Calculated properties

According to r2SCAN+rVV10, RbHg₂BSe₄ (I222, No. 23) has an absolute value of the nuclear quadrupole coupling constant of boron of 0.148 MHz, a maximum boron nuclear quadrupole resonance (NQR) frequency of 0.074 MHz, a V_zz(Se) of -35.6 ×10²¹ V/m² and an electric field gradient asymmetry η at the selenium nucleus of 0.65. According to DFT-r2SCAN, Na₃Sc₂InSe₆ (C2/m, No. 12) has an absolute value of the nuclear quadrupole coupling constant of indium of 5.56 MHz and a maximum indium nuclear quadrupole resonance (NQR) frequency of 0.927 MHz.